First-principles data

Within PBE0@PBE, the (11-20) surface of Mg2PBr (R3m) (4.2 Å film) is found to have an ionization potential of 6.21 eV.
A (110)-oriented surface of GeSi<sub>3</sub> (Cmcm, no. 63) (H-terminated 19.0 Å slab) was studied in DFT-r2SCAN, where its ionization potential equals 4.74 eV.